With r2SCAN+rVV10, we obtain for a surface O atom (bonded to 3 Hf; 1.3 Å below the surface's top heavy atom; one of 3 alike) of hydroxylated monoclinic HfO2(-111), with 2.3 terminal OH and 2.3 bridging OH per nm² a shortest bond length O-Hf of 2.15 Å and a longest bond length O-Hf of 2.19 Å.